Formula & Space group & Theory & Result \\
\hline
Li2HfMoO6 & R3 & GGA-PBE & cell volume per atom 10.9 Å³ per atom \\
hcp Al & - & r2SCAN meta-GGA & lowest optical phonon frequency at Γ (imaginary shown as negative) 160.2 cm-1 \\